Simulation summary

ordered AlP₀.₆As₀.₄ [R3m, no. 160], -1% strain applied along the [0001] axis by MACE-MPA-0 (machine-learned potential) => strain-induced change in total energy 0.947 meV per atom, σ (uniaxial, tension positive) -1.393 GPa
auricupride (AuCu₃) by DFT (PBEsol) => average nearest-neighbor distance 2.628 Å, unit-cell parameter a 3.716 Å, average distance from the Cu site to its 12 nearest neighbors 2.628 Å [experiment: a = 3.75 Å (L1_2)]
ScAl₃C₃ [P6₃/mmc, no. 194], +2.25% (0001) biaxial strain by DFT (PBEsol) => strain-induced change in total energy 14.78 meV per atom, average in-plane stress (tensile positive) 9.287 GPa
Sr₂HfTaO₆ [C2/m, no. 12] by DFT (PBEsol) => average distance from the Ta site to its 6 nearest neighbors 2.014 Å
InAlAsBi [P3m1] by PBE+D3 => cell volume per atom 30.3 Å³ per atom
PtAgCu₃ [Cm, no. 8] by DFT (PBE) => N(E) within ~0.2 eV of E_F 0.338 states/eV per atom
pyrite-type FeTe₂ by DFT (r2SCAN) (remark: doubtful: it includes the strain energy of another functional's geometry) => ΔE_f -0.03 eV/atom [experiment: FeTe2 (Pnnm): formation enthalpy = -17.2 kcal/mol (298 K)]
LaPt₅ [P6/mmm, no. 191], +1.5% (0001) biaxial strain by DFT (PBE) => strain-induced change in total energy 8.395 meV per atom, average in-plane stress (tensile positive) 4.326 GPa
rock-salt BaSe [Fm-3m] by RPBE => average electron effective mass 0.42 m_e
PbCdSTe [R3m, no. 160] by DFT (PBE) => direction-averaged hole mass m_h (harmonic mean) 0.435 m_e, VRH shear modulus G 16.12 GPa, Young's modulus (Voigt–Reuss–Hill average) 42.88 GPa, C11 75.33 GPa, C12 37.00 GPa
Rh₃Co₂B₂C₂ [P6₃/mmc, no. 194] by DFT (PBE) => unit-cell parameter a 3.200 Å, lattice parameter c 20.02 Å
ordered Ge₀.₃₇₅Si₀.₆₂₅ [Pmm2, no. 25], +1.5% (001) biaxial strain by DFT (PBEsol) => maximum distance from Ge to its first-shell neighbors 2.426 Å, (001) out-of-plane strain -1.190 %
Sb5Al2P2As5 [R3m] by DFT (LDA) => ΔE_f 0.08 eV/atom
CoAl₂O₄ [Fd3̄m, no. 227] by RPBE (remark: not the ground state; doubtful: it includes the strain energy of another functional's geometry) => ΔE_f -2.21 eV/atom [experiment: formation enthalpy = -1948.9 kJ/mol (298 K)]
Rb2CoNi3F10 [P-1] by PBE+U => ΔE_f -2.48 eV/atom
MgO [Fm3̄m, no. 225], -1.5% (111) biaxial strain by GW (G0W0 from PBE) => calculated minimum vertical band gap 7.458 eV [experiment: unstrained MgO (rock salt, Fm-3m): band gap = 7.7 eV]
TaSiC₂ [P3m1, no. 156], ordering with P3m1 symmetry, 25% of pairs unlike by DFT (PBEsol) => cell volume per atom 12.1 Å³ per atom
KCr₃Mn₄O₁₂ [Im3̄, no. 204] by DFT (r2SCAN) => max. atomic spin moment m_s 3.470 μB
monoclinic K₂SnCl₆ by rSCAN => calculated minimum vertical band gap 3.348 eV
Rb₂ZnPtCl₆ [P3̄m1, no. 164] by SevenNet-l3i5 (machine-learned potential) => cell volume per atom 26.9 Å³ per atom
In₃PSb₂ [I4̄m2, no. 119], (001) plane strained biaxially by +1.5%, remaining dimensions unchanged by PBE+D3(BJ) => strain-induced change in total energy 4.549 meV per atom, average in-plane stress (tensile positive) 1.463 GPa
NbWS4 [Cm], -2.4% biaxial strain in the (100) plane by DFT (PBEsol) => N(E) within ~0.2 eV of E_F 0.476 states/eV per atom
InAlO3 [Cm], +1.6% biaxial strain in the (010) plane by DFT (PBEsol) => strain-induced change in total energy 5.390 meV per atom, average in-plane stress (tensile positive) 5.078 GPa
MnFe₂Ni₉ [Cmmm, no. 65], at a pressure of 6 GPa by DFT (PBEsol) => cell volume per atom 10.4 Å³ per atom